Simulation summary

r2SCAN+rVV10 gives TlO (R-3m) a net spin moment of 0.0 μB/atom. r2SCAN+rVV10 predicts that Al(OH)F2·H2O (P-1, No. 2) has a formation energy per atom of -2.2 eV/atom. the Bethe-Salpeter equation (on r2SCAN's bands) predicts that M'-yttrium tantalate has a BSE binding energy of the lowest singlet exciton of 1.298 eV, a first bright exciton energy above S1 of 531 meV, an energy of the first non-dark singlet exciton relative to the lowest singlet of 0.000 meV, a total oscillator strength per unit volume of the lowest-energy bright exciton of 0.62 per nm³, an oscillator strength of the first bright exciton along its strongest polarization direction of 1.8 per nm³ and an E(S1) − E(T1) of 94.9 meV. DFT-PBE predicts that ZrLa2Te6 (P-62m, No. 189) has a net spin moment of 0.0 μB/atom. DFT (r2SCAN) gives Fe4LaP2 (P4_2/mnm, No. 136) a mean atomic volume of 15 Å^3/atom. HSEsol gives Ga2LiNaTe4 (I222, No. 23) a formation energy per atom of -0.7 eV/atom. DFT (r2SCAN) gives ZnBeSi2As4 (I-42m, No. 121) a net spin moment of 0.0 μB/atom. optB86b-vdW predicts that P2S2I4 (C2/m, No. 12) has a formation energy per atom of -0.1 eV/atom.